Computed values

Calculations on Ir substituting for Nb (6-fold site) in Nb3Si2 (space group P4/mbm) (8.33% Ir) with optB88-vdW (remark: doubtful: the average over energy may be far from the value at the Fermi level itself, and can even change the other way) yield a near-Fermi-level density of states (DOS, window half-width ≈ 0.4 eV) of 0.601 states/eV per atom.
With r2SCAN+rVV10, we obtain for Be replacing Ga (site 2 of 3) in InGa5PAs5 (space group P2) (1 in every 10 substituted) a computed maximum gap around the Fermi energy of 1.108 eV and a computed highest occupied to lowest unoccupied eigenvalue gap of 0.000 eV.
Calculations on NbMoCo4 (space group P-3m1) with SevenNet-0 (machine-learned potential) yield a min. optical phonon freq. at Γ (imag. as negative) of 40.69 cm⁻¹.
Calculations on Na replacing Sr (site 1 of 2) in BaSr2Cu (space group R3m) (1 in every 14 substituted) with HSE06 hybrid DFT yield a near-Fermi-level density of states (DOS, window half-width ≈ 0.4 eV) of 0.863 states/eV per atom.
With vdW-DF3-opt1, we obtain for a neutral missing Y atom (9-fold site) in Y5InAl2 (space group Fmmm) (32 atoms per supercell) a near-Fermi-level density of states (DOS, window half-width ≈ 0.4 eV) of 1.118 states/eV per atom.
Calculations on a neutral C vacancy (site 5 of 6) in Nb3WSi2C6 (space group P3m1) (36-atom cell, from the pure elements) with PET-MAD-S 1.6 (machine-learned potential) yield a formation enthalpy of 1.41 eV.
Calculations on TiHf5NbC7 (space group Cm) with r2SCAN meta-GGA yield a cell length a of 5.609 Å, a cell parameter along the b axis of 3.239 Å and a c-axis lattice parameter of 18.55 Å.
Calculations on a Sc2IrCo(110) slab (space group Fm-3m) (8.9 Å thin film) with HSE06 hybrid DFT yield a net magnetic moment μ of 0.21 μB/atom.
With GGA-PBEsol, we obtain for a thin film exposing the (11-20) face of RbNaTlBi (thickness ≈ 11 Å, indices referred to the ordered cell, K substituted for the outermost Na) a computed energy band gap of 0.60 eV.
Calculations on a MgCd3STe3(11-20) slab (space group R3m) (11.2 Å thin film) with HSE06 hybrid DFT yield an average nearest-neighbor distance of 2.678 Å, a film thickness measured between the outermost atomic centers of 9.699 Å and a shortest nearest-neighbor distance of 2.464 Å.
Calculations on a neutral missing Co atom (site 1 of 2) in RuCo2CuAl4 (space group P4/mmm) (32 atoms per supercell) with r2SCAN meta-GGA yield an average outward relaxation of the first-neighbor shell around the defect of 0.000 Å and a largest displacement of a host atom of 0.061 Å.
Calculations on ScRuIn (space group P-62m) with PET-MAD-S 1.6 (machine-learned potential) yield a min. optical phonon freq. at Γ (imag. as negative) of 65.58 cm⁻¹.
With DFT-LDA, we obtain for a Sc2Ag2C(10-11) slab (space group R-3m) (11.2 Å thin film) (remark: doubtful: the cells may differ in a second way, such as a distortion that only some of them made, so their differences needn't come from the stated change) a workfunction of 3.19 eV.
Calculations on Br substituting for Se (next to 4 Hg) in Hg3Zn5S5Se3 (space group P3m1) (1 in 9) with BEEF-vdW (remark: doubtful: it includes the strain energy of another functional's geometry) yield a ΔE_sub of -0.22 eV.
With r2SCAN meta-GGA, we obtain for TiCoIr (space group Imma) an average distance between Ir and its 6 nearest neighbours of 2.484 Å.
With HSE06 hybrid DFT, we obtain for Br replacing Te (next to 3 Bi) in a sheet of BiSbSeTe2 (12.5% Br doping) a computed maximum gap around the Fermi energy of 0.784 eV and a computed highest occupied to lowest unoccupied eigenvalue gap of 0.000 eV.